Simulation summary

Within PBEsol, Cd substituting for Al (next to 6 Al, 2 Pt and 6 Rh) in Rh5PtAl6 in C2/m (1 in 18) is found to have a ΔE$_{sub}$ of 1.89 eV.

Within LDA, Ge5 Sb3 in Pm-3m (remark: doubtful) is found to have an elastic Debye temperature θ$_D$ of 270.9 K.

Within TM, a F$_{\mathrm{O}}$ center (site 1 of 24) in H4 K4 Mo5 O23 Se2 in C2 (1/46 substitution) is found to have a net magnetic moment of the simulation cell (spin only) of 1 Bohr magnetons and a largest on-site spin moment of 0.759 Bohr magnetons.

Within HSE06+D3(BJ), a Sb$_{\mathrm{Te}}$ center (next to 1 V and 2 Zr) in zirconium vanadium telluride Zr$_3$VTe$_8$ in R-3m (1/16 substitution) is found to have a net magnetic moment of the simulation cell (spin only) of 3.6 Bohr magnetons and a largest on-site spin moment of 2.072 Bohr magnetons.